At the r2SCAN+rVV10 level, trigonal Zr3BrCl7 (P3m1) shows an electrons per atom (filled shells, Zr 4d) of 2.8, an electrons per atom (filled shells, Br 4p) of 5.1, a band centre from the valence band top (filled shells, Br 4p) of -4.40 eV, an electrons per atom (filled shells, Cl 3p) of 5.4 and a band centre from the valence band top (filled shells, Cl 3p) of -4.33 eV.